Q: What does HSE06 give for a (10-10) surface slab of MgSc2SnO6 (thickness: approx. 9 Å, indexing: ordered cell, substitution: In for outermost Sc)?
A: The valence band maximum below the vacuum level is 6.6 eV.

Q: What does MACE-MPA-0 (machine-learned potential) give for Hf5Zn3 in P4/mmm?
A: The E_f is -0.2 eV per atom.

Q: What does vdW-DF-cx give for neutral antisite aluminum on the manganese sublattice in MnPdAl2 in P4/mmm (32 atoms per supercell, pure elements as reference) (remark: doubtful: it includes the strain energy of another functional's geometry)?
A: The energy of formation is 0.5 eV.

Task: estimate the r²SCAN result for a (110) surface slab of Ti5Ru3 (approx. thickness 9 Å, Ni instead of the outermost Ru).
Answer: work function Φ 4.0 eV

Task: estimate the r²SCAN result for CaRh2GaGe(100) in P4/nmm (slab thickness = 4.1 Å).
Answer: electronic DOS in a window of about ±0.2 eV centered on the Fermi energy 0.497 states/eV per atom

Task: estimate the PBEsol result for VPd in Pnma.
Answer: frequency of the lowest Γ-point optical mode (negative values denote imaginary frequencies) 77.77 cm⁻¹

Task: estimate the BEEF-vdW result for the (001) surface of Ga4SiO8 in C2/m (22.6 Å film) (remark: doubtful: it includes the strain energy of another functional's geometry).
Answer: γ_surf 1.3 J/m2

Q: What does HSE06 give for a neutral C vacancy in TiTa2AlC2 in P63/mmc (48-atom cell)?
A: The electronic DOS in a window of about ±0.4 eV centered on the Fermi energy is 0.221 states/eV per atom.